[r2SCAN] ordered Mg₀.₂Zn₀.₈Se in P3m1: electrons per atom (filled shells, Zn 3d) = 10, band centre from the valence band top (filled shells, Zn 3d) = -6.33 eV, electrons per atom (filled shells, Se 4p) = 5.2, band centre from the valence band top (filled shells, Se 4p) = -2.31 eV
[r2SCAN] ThRhSn in P-62m: computed band gap with spin-orbit coupling = 0.00 eV